First-principles data

Calculations on CsAuHfSe2S (space group Cmcm, No. 63) with r2SCAN+rVV10 yield an atomic volume of 26.1 Å^3/atom.
Calculations on Cs2CoCl5 (space group P4/mmm, No. 123) with r2SCAN+U+rVV10 yield an atomic volume of 31.5 Å^3/atom.
With r2SCAN+U, we obtain for K2VO3 (space group Cmcm, No. 63) an atomic volume of 15.4 Å^3/atom.
With r2SCANh, we obtain for LiBeAlF6 (space group P312, No. 149) an atomic volume of 8.3 Å^3/atom.